Computed values

Within DFT (LDA), Rb2PtS2 (space group No. 71) is found to have a formation energy from the elements of -1.06 eV per atom.